Relaxed structures from a DFT study of the reaction Si-O + CH3OH → Si-OCH3 + H-O of one molecule with one Si-O bond in amorphous SiO2 with one OH group to six Si (modelled as Si36O75H6)

They can include metastable forms, forms that only their symmetry keeps from distorting, and reference structures, such as a clean host or a free molecule. Many lattices were held, and may come from another functional. Learned potentials proposed many of the starting structures, and made any amorphous part.

A cell of the film with the gas or its products, at a minimum along the reaction's path (1 C, 10 H, 76 O and 36 Si atoms), relaxed in r2SCAN+rVV10:
123
Lattice="11.7475 0.0264 -0.0917 0.0264 11.8436 -0.0586 -0.0916 -0.0584 12.0127" pbc="T T T"
Si 3.036 6.549 0.083
Si 5.805 10.548 0.116
Si 10.171 7.519 0.329
O 9.342 10.815 0.257
O 2.196 7.896 0.372
O 2.223 5.23 0.503
O 9.769 5.975 0.53
O 0.727 10.036 0.492
Si 9.724 0.501 0.613
O 11.338 0.549 0.82
H 6.258 4.411 0.842
Si 10.202 4.442 0.799
O 4.473 6.749 0.807
O 5.138 9.372 0.996
O 6.234 11.826 0.999
Si 2.935 1.663 1.075
O 2.181 0.251 1.269
Si 0.779 11.367 1.387
O 11.65 4.428 1.506
O 1.994 2.855 1.596
O 9.108 3.7 1.744
Si 1.505 4.382 1.668
O 10.522 8.206 1.747
Si 4.976 7.959 1.758
O 4.308 1.647 1.918
O 9.103 1.055 2.005
Si 5.799 1.093 2.166
O 6.846 2.314 2.217
O 6.413 7.567 2.406
Si 8.431 2.438 2.523
O 7.716 9.883 2.801
O 3.818 8.124 2.883
O 0.614 10.985 2.949
O 1.955 5.092 3.046
H 7.214 10.674 3.057
Si 10.354 7.914 3.311
Si 7.388 8.421 3.393
O 5.873 0.263 3.576
O 8.787 7.658 3.645
O 11.178 6.571 3.675
O 8.61 2.587 4.138
O 10.973 9.154 4.127
Si 3.458 8.878 4.253
Si 0.54 10.066 4.268
O 4.297 10.235 4.329
O 1.875 9.12 4.393
O 2.424 3.013 4.559
Si 2.106 4.603 4.568
O 7.182 4.672 4.647
O 6.61 8.527 4.806
Si 4.988 11.62 4.762
O 5.124 2.789 4.857
H 5.574 3.649 4.854
O 9.869 4.687 4.929
Si 11.08 5.715 5.039
O 3.708 0.741 5.144
Si 8.511 3.859 5.139
H 6.927 5.479 5.127
O 3.353 5.306 5.308
Si 3.666 2.34 5.352
O 0.712 4.868 5.368
H 3.478 6.272 5.371
O 4.074 7.921 5.457
O 0.385 10.998 5.573
Si 5.639 8.009 5.965
O 5.968 11.408 6.031
O 10.819 6.776 6.223
O 6.161 6.529 6.399
O 8.391 3.566 6.74
H 0.435 3.387 6.835
O 3.3 2.63 6.915
O 5.737 9.038 7.186
Si 0.267 10.853 7.178
Si 6.384 10.523 7.323
O 11.599 3.018 7.404
O 5.28 4.245 7.402
O 7.98 10.36 7.427
O 10.573 10.32 7.543
O 1.403 9.788 7.612
Si 5.958 5.66 7.768
Si 10.341 6.846 7.771
O 0.538 0.433 7.91
O 9.243 8.043 7.933
Si 3.887 3.672 7.977
Si 8.587 4.312 8.177
O 9.804 5.371 8.169
Si 9.244 9.662 8.165
O 2.899 4.932 8.279
O 2.466 7.503 8.299
O 7.328 5.302 8.495
H 0.729 6.926 8.45
Si 0.294 1.88 8.576
O 4.955 6.532 8.685
O 11.604 7.213 8.692
O 5.762 11.197 8.657
Si 2.199 9.045 8.78
Si 3.367 6.328 8.953
O 3.666 9.67 8.975
O 3.349 0.407 9.278
O 8.684 3.194 9.339
O 1.609 2.324 9.413
O 4.157 2.903 9.38
Si 4.377 11.02 9.479
O 10.851 1.781 9.555
O 9.139 9.983 9.746
Si 3.049 1.845 9.94
O 1.405 9.127 10.173
Si 9.698 2.505 10.408
H 6.104 2.726 10.538
O 3.165 6.336 10.523
O 4.606 10.97 11.065
H 6.186 4.974 11.187
Si 8.55 9.742 11.23
O 6.957 9.948 11.265
O 9.108 1.348 11.38
O 6.399 2.899 11.444
O 10.268 3.666 11.375
O 11.391 7.722 11.436
O 3.164 1.837 11.53
Si 0.933 8.665 11.641
O 8.821 8.213 11.676
H 4.742 4.123 11.814
C 5.841 4.154 11.833

A cell of the film with the gas or its products, at a minimum along the reaction's path (1 C, 10 H, 76 O and 36 Si atoms), relaxed in r2SCAN+rVV10:
123
Lattice="11.7475 0.0264 -0.0917 0.0264 11.8436 -0.0586 -0.0916 -0.0584 12.0127" pbc="T T T"
Si 2.86 6.474 0.099
Si 9.906 7.243 0.223
Si 5.672 10.455 0.158
O 9.323 10.858 0.173
O 8.746 8.407 0.309
O 2.023 7.83 0.407
O 1.992 5.188 0.501
O 0.555 10.017 0.534
Si 9.636 0.485 0.717
O 4.297 6.638 0.823
O 11.247 0.56 0.954
Si 10.058 4.324 0.981
O 9.563 5.836 1.039
O 4.998 9.249 0.982
Si 2.871 1.559 1.081
O 6.037 11.74 1.054
O 2.094 0.159 1.269
O 1.927 2.772 1.51
Si 0.676 11.338 1.463
O 11.537 4.214 1.613
O 10.816 7.841 1.561
Si 1.383 4.269 1.678
Si 4.839 7.847 1.759
O 9.027 3.454 1.867
O 4.18 1.563 2.022
O 8.956 0.84 2.144
Si 5.66 0.984 2.255
O 6.731 2.187 2.255
O 6.279 7.442 2.376
Si 8.307 2.24 2.638
O 7.499 9.812 2.754
O 3.674 8.054 2.871
O 0.583 10.948 3.027
O 1.885 4.948 3.054
Si 10.384 7.716 3.101
H 7.029 10.56 3.152
O 8.775 7.6 3.342
Si 7.332 8.299 3.288
O 5.767 0.172 3.662
O 11.066 6.402 3.762
O 10.943 8.987 3.939
O 8.492 2.387 4.246
Si 3.381 8.774 4.275
Si 0.437 9.943 4.286
O 4.291 10.085 4.384
O 2.306 2.821 4.515
O 1.817 9.072 4.478
Si 1.938 4.404 4.565
O 6.984 4.404 4.784
O 6.651 8.303 4.771
Si 4.905 11.495 4.85
O 4.967 2.583 4.967
H 5.454 3.426 4.983
O 9.62 4.634 5.054
Si 10.937 5.542 5.106
Si 8.361 3.654 5.241
H 6.774 5.277 5.16
O 3.574 0.547 5.252
O 0.499 4.556 5.31
H 3.32 6.099 5.331
Si 3.486 2.157 5.403
O 3.102 5.152 5.393
O 4.028 7.763 5.41
O 0.128 10.788 5.633
Si 5.601 7.862 5.898
O 5.925 11.296 6.091
O 6.036 6.369 6.365
O 10.866 6.545 6.379
O 8.298 3.24 6.814
O 3 2.5 6.93
H 0.295 3.194 6.889
O 5.685 8.891 7.125
Si 0.088 10.716 7.248
O 4.964 4.124 7.304
Si 6.32 10.367 7.36
O 11.515 2.964 7.566
O 7.907 10.204 7.557
Si 5.725 5.481 7.69
O 1.325 9.754 7.665
O 10.485 10.081 7.736
Si 10.17 6.613 7.843
O 0.265 0.331 7.944
O 9.099 7.832 7.891
Si 3.615 3.553 7.973
Si 8.39 4.082 8.202
O 9.586 5.158 8.162
O 2.643 4.815 8.336
O 2.233 7.402 8.347
Si 9.123 9.419 8.287
O 7.077 5.013 8.367
O 4.748 6.382 8.621
H 0.548 6.91 8.609
Si 0.134 1.758 8.691
O 5.679 11.012 8.694
Si 2.093 8.968 8.817
O 11.39 6.964 8.887
Si 3.168 6.212 8.959
O 3.589 9.504 9.011
O 3.275 0.261 9.261
O 3.969 2.801 9.36
O 8.497 3.079 9.462
Si 4.29 10.873 9.499
O 1.467 2.077 9.553
O 10.705 1.739 9.697
O 9.016 9.554 9.893
Si 2.966 1.682 9.968
H 7.342 6.734 10.008
O 1.284 9.081 10.21
H 11.217 7.392 10.274
Si 9.573 2.511 10.538
O 3.007 6.285 10.537
H 7.768 5.131 10.661
O 9.263 6.575 10.741
C 7.883 6.208 10.799
O 4.482 10.849 11.086
O 11.241 7.718 11.264
O 6.863 9.931 11.328
Si 8.442 9.643 11.412
O 3.203 1.662 11.55
O 10.099 3.728 11.461
O 8.974 1.432 11.586
Si 0.816 8.668 11.7
H 7.418 6.464 11.756

A cell of the film after the reaction (1 C, 10 H, 76 O and 36 Si atoms), relaxed in r2SCAN+rVV10:
123
Lattice="11.7475 0.0264 -0.0917 0.0264 11.8436 -0.0586 -0.0916 -0.0584 12.0127" pbc="T T T"
Si 2.763 6.478 0.032
Si 9.802 6.809 0.121
O 1.639 7.622 0.107
Si 5.576 10.467 0.187
O 9.265 10.454 0.333
O 2.156 5.136 0.652
O 4.146 6.932 0.721
O 0.832 9.964 0.73
Si 9.525 0.158 0.755
O 9.128 5.483 0.809
O 5.907 0.021 0.972
O 11.13 0.323 1.025
Si 9.953 4.107 1.028
Si 2.744 1.664 1.144
O 4.691 9.529 1.164
O 10.668 7.501 1.333
O 2.034 0.264 1.466
O 11.461 4.454 1.494
O 1.743 2.809 1.646
Si 0.688 11.296 1.602
Si 1.306 4.347 1.755
Si 4.662 8.03 1.772
O 4.14 1.758 1.949
O 8.823 0.636 2.149
O 9.164 3.237 2.123
Si 5.566 1.05 2.174
O 6.725 2.164 2.28
O 6.148 7.633 2.261
Si 8.276 2.045 2.749
Si 10.279 7.552 2.907
O 7.449 9.908 2.882
O 3.565 8.028 2.969
O 8.674 7.646 3.09
O 1.695 5.019 3.164
Si 7.241 8.351 3.23
H 6.844 10.614 3.16
O 0.594 10.909 3.172
O 5.56 0.146 3.53
O 10.774 6.174 3.592
O 11.014 8.776 3.65
Si 0.374 9.773 4.299
O 8.338 2.169 4.381
Si 3.332 8.724 4.397
O 4.165 10.086 4.472
O 1.757 8.951 4.641
O 2.158 2.913 4.653
Si 1.867 4.514 4.675
O 6.65 8.159 4.729
O 7.067 4.393 4.794
Si 4.773 11.536 4.794
O 4.873 2.659 4.897
H 5.362 3.495 4.95
Si 10.763 5.471 5.031
O 9.749 4.236 5.058
O 3.472 0.623 5.212
H 6.871 5.233 5.246
Si 8.336 3.505 5.316
Si 3.417 2.231 5.421
O 3.162 5.168 5.372
H 3.371 6.118 5.425
O 0.49 4.848 5.487
O 4.072 7.737 5.504
O 11.602 10.506 5.564
Si 5.667 7.836 5.947
O 5.865 11.397 5.981
O 10.319 6.608 6.092
O 6.154 6.383 6.508
O 8.205 3.302 6.932
O 3.075 2.542 6.986
H 0.106 3.285 7.016
O 5.801 8.977 7.062
Si 6.365 10.491 7.225
O 7.966 10.364 7.316
Si -0.018 10.646 7.259
O 5.052 4.163 7.438
O 0.201 0.34 7.733
O 11.329 2.955 7.655
Si 9.995 6.741 7.673
O 1.252 9.763 7.71
Si 5.805 5.527 7.855
O 8.909 7.921 7.93
O 10.437 10.113 7.935
Si 3.629 3.651 8.002
O 2.662 4.958 8.184
O 9.551 5.266 8.176
H 0.481 7.068 8.159
Si 8.402 4.123 8.332
Si 8.981 9.526 8.265
O 11.34 7.288 8.403
O 2.321 7.538 8.457
Si 0.033 1.663 8.646
O 3.709 9.754 8.608
O 5.832 11.165 8.598
O 7.104 5.061 8.657
O 4.786 6.47 8.688
Si 2.243 9.138 8.788
Si 3.197 6.275 8.966
O 3.439 0.436 9.266
Si 4.416 10.998 9.357
O 1.376 1.987 9.478
O 3.796 3 9.472
O 8.578 3.053 9.538
H 11.294 4.799 9.577
O 10.633 1.475 9.669
O 8.592 9.742 9.811
Si 2.883 1.764 9.985
H 11.127 8.176 9.976
H 0.65 6.02 10.259
O 1.823 9.428 10.317
C 11.57 5.397 10.445
O 3.028 6.077 10.527
Si 9.51 2.196 10.573
O 10.459 6.199 10.817
O 11.146 8.73 10.784
O 4.575 10.738 10.921
H 0.142 4.709 11.331
Si 8.343 9.395 11.371
O 8.884 1.011 11.511
Si 0.865 8.898 11.522
O 2.961 1.707 11.581
O 10.065 3.253 11.65
O 8.603 7.829 11.674
O 6.78 9.628 11.69

A cell of the film after the gas was taken out (6 H, 75 O and 36 Si atoms), relaxed in r2SCAN+rVV10:
117
Lattice="11.7475 0.0264 -0.0917 0.0264 11.8436 -0.0586 -0.0916 -0.0584 12.0127" pbc="T T T"
Si 2.886 6.415 0.132
Si 5.656 10.391 0.168
O 9.192 10.703 0.301
Si 10.052 7.389 0.373
O 2.063 7.774 0.423
O 0.576 9.912 0.52
O 2.056 5.105 0.552
O 9.658 5.842 0.569
Si 9.576 0.384 0.668
Si 10.082 4.309 0.85
O 11.19 0.428 0.862
O 4.324 6.59 0.863
O 4.999 9.209 1.042
Si 2.798 1.525 1.142
O 6.064 11.679 1.052
O 2.03 0.119 1.315
Si 0.627 11.237 1.426
O 11.511 4.283 1.59
O 1.861 2.724 1.651
Si 1.369 4.25 1.729
O 8.965 3.568 1.77
Si 4.835 7.799 1.811
O 10.409 8.071 1.791
O 4.155 1.487 2.014
O 8.959 0.928 2.066
Si 5.656 0.948 2.226
O 6.697 2.181 2.168
O 6.271 7.414 2.463
Si 8.272 2.318 2.553
O 7.564 9.736 2.827
O 3.681 7.984 2.938
O 0.454 10.849 2.986
O 1.831 4.96 3.101
H 7.099 10.534 3.12
Si 10.226 7.772 3.353
Si 7.251 8.276 3.438
O 5.781 0.157 3.649
O 11.036 6.418 3.711
O 8.657 7.522 3.678
O 8.405 2.469 4.169
O 10.851 9.003 4.18
Si 3.335 8.764 4.297
Si 0.402 9.937 4.313
O 4.186 10.119 4.345
O 1.755 9.018 4.439
O 2.298 2.893 4.628
Si 1.986 4.483 4.627
O 7.067 4.586 4.722
Si 4.87 11.496 4.815
O 4.997 2.68 4.913
H 5.427 3.549 4.927
O 6.489 8.393 4.859
O 9.768 4.496 4.959
Si 10.944 5.566 5.078
O 3.592 0.62 5.192
Si 8.374 3.732 5.191
H 6.806 5.378 5.224
Si 3.544 2.218 5.415
O 0.597 4.761 5.431
O 3.239 5.19 5.353
H 3.354 6.156 5.426
O 3.947 7.819 5.512
O 0.236 10.873 5.615
Si 5.512 7.887 6.02
O 5.835 11.275 6.091
O 10.638 6.631 6.247
O 6.017 6.405 6.461
O 8.272 3.437 6.796
H 0.334 3.271 6.936
O 3.181 2.496 6.981
O 5.62 8.909 7.244
Si 0.134 10.728 7.223
Si 6.26 10.396 7.383
O 11.492 2.899 7.498
O 5.147 4.121 7.459
O 7.857 10.238 7.475
O 1.266 9.656 7.647
O 10.443 10.201 7.602
Si 5.824 5.534 7.832
Si 10.205 6.718 7.806
O 0.419 0.305 7.955
Si 3.756 3.549 8.042
O 9.114 7.918 7.983
Si 8.46 4.189 8.233
O 9.681 5.245 8.23
Si 9.116 9.536 8.218
O 2.76 4.814 8.312
O 2.348 7.381 8.334
O 7.204 5.184 8.539
H 0.607 6.799 8.454
Si 0.172 1.737 8.652
O 11.487 7.099 8.695
O 5.648 11.064 8.722
O 4.823 6.4 8.756
Si 2.071 8.921 8.814
Si 3.231 6.201 9.002
O 3.531 9.564 8.991
O 3.247 0.302 9.336
O 8.56 3.086 9.413
O 1.466 2.166 9.527
O 4.002 2.814 9.46
Si 4.251 10.896 9.526
O 10.704 1.617 9.607
O 9.001 9.854 9.799
Si 2.933 1.728 10.018
O 1.288 8.997 10.214
Si 9.582 2.38 10.461
O 3.005 6.207 10.57
O 4.46 10.807 11.114
Si 8.413 9.612 11.283
O 6.819 9.808 11.322
O 10.177 3.529 11.429
O 8.944 1.259 11.453
O 11.264 7.592 11.467
O 3.076 1.698 11.608
O 8.697 8.088 11.736
Si 0.804 8.539 11.678
